DFT results

DD-RSH-CAM gives an interstitial hydrogen atom (H_i) in PbUO4 (Pbcm) a (+/0) defect level above the top of the valence band of 1.72 eV and a (+/0) defect level below the bottom of the conduction band of 2.39 eV.

r2SCAN+rVV10 gives ZrTiGe2Te2 (P4mm) a mean atomic volume of 21.9 A^3/atom.